Simulation summary

compound & space group & system & functional & surface energy [J/m²] \\
\hline
Al5P2As2Sb & Cm & (010) surface, 4.0 Å film & GGA-PBEsol & 0.66 \\